Computed values

With r2SCAN on r2SCAN+rVV10 geometries, we obtain for intact adsorbed 3-hexyne on α-cristobalite SiO2(101) with 4.9 Q³ silanols/nm² (0.61 nm⁻² coverage) an E_vac(with adsorbate) − E_vac(without adsorbate) of -0.21 eV.
Calculations on the adsorbed product of the step O-H* + Hf(NEtMe)4 → O-Hf(NEtMe)3* + HNEtMe on OH-terminated β-Ga2O3(010) with 5.8 terminal and 5.8 bridging hydroxyls per nm² (0.73 nm⁻² coverage) with r2SCAN on r2SCAN+rVV10 geometries (remark: the product may have lower forms) yield an E_vac(with adsorbate) − E_vac(without adsorbate) of 0.11 eV.
With r2SCAN on r2SCAN+rVV10 geometries, we obtain for intact adsorbed SiMe3(NHSiMe3) on pristine (0001) facet of α-phase Al2O3 (0.73 nm⁻² coverage) an E_vac(with adsorbate) − E_vac(without adsorbate) of -0.76 eV.
Calculations on intact adsorbed SiHMe3 on clean Si(100)-p(2×2) surface with asymmetric dimers (0.85 nm⁻² coverage) with r2SCAN on r2SCAN+rVV10 geometries yield an E_vac(with adsorbate) − E_vac(without adsorbate) of -1.02 eV.
With r2SCAN on r2SCAN+rVV10 geometries, we obtain for intact adsorbed Mo(CO)6 on hydroxylated m-HfO2(-111) slab with 2.3 singly coordinated and 2.3 bridge-bonded OH groups per nm² of surface (0.76 nm⁻² coverage) (remark: a bond of the surface opens) an E_vac(with adsorbate) − E_vac(without adsorbate) of 0.35 eV.
Calculations on intact adsorbed WF6 on a-InGaZnO4 (6.9 OH/nm²) (0.86 nm⁻² coverage) with r2SCAN on r2SCAN+rVV10 geometries (remark: one small patch, and a learned potential made the glass; the surface is metastable, as it has a lower form; a bond of the surface opens) yield an E_vac(with adsorbate) − E_vac(without adsorbate) of 1.14 eV.
With r2SCAN on r2SCAN+rVV10 geometries, we obtain for intact adsorbed AlMe2Cl on bare β-Si3N4(0001) (coverage 0.67 per nm²) (remark: the surface is metastable, as it has a lower form; at best metastable, as a reacted form is lower) an E_vac(with adsorbate) − E_vac(without adsorbate) of -0.91 eV.
Calculations on the adsorbed product of the step Si-H* + SiMe3(NMe2) → Si-SiMe3* + HNMe2 on hydrogen-passivated Si0.5Ge0.5(100)-2×1 surface (one H on each dimer atom) (0.82 nm⁻² coverage) with r2SCAN on r2SCAN+rVV10 geometries (remark: one random arrangement of the alloy; the product may have lower forms) yield an E_vac(with adsorbate) − E_vac(without adsorbate) of -0.29 eV.
Calculations on intact adsorbed MgCp2 on bare AlN(10-10) (coverage 1.08 per nm²) with r2SCAN on r2SCAN+rVV10 geometries (remark: partly dissociated, with a bond stretched by over 18%) yield an E_vac(with adsorbate) − E_vac(without adsorbate) of -0.90 eV.
Calculations on the adsorbed product of the step MoO2Cl2 → MoO2Cl* + Cl* on clean Ge(100)-p(2×2) surface with asymmetric dimers (0.78 nm⁻² coverage) with r2SCAN on r2SCAN+rVV10 geometries (remark: the product may have lower forms) yield an E_vac(with adsorbate) − E_vac(without adsorbate) of 0.51 eV.
With r2SCAN on r2SCAN+rVV10 geometries, we obtain for reacted MoO2Cl2 (split into ClMoO2 (on Ga and N) and Cl (on Ga)) on bare GaN(10-10) surface (1.01 nm⁻² coverage) (remark: other products may be lower) an E_vac(with adsorbate) − E_vac(without adsorbate) of 0.59 eV.
With r2SCAN on r2SCAN+rVV10 geometries, we obtain for intact adsorbed MoO2Cl2 on bare MgO(100) (coverage 0.71 per nm²) (remark: a bond of the surface opens) an E_vac(with adsorbate) − E_vac(without adsorbate) of 1.10 eV.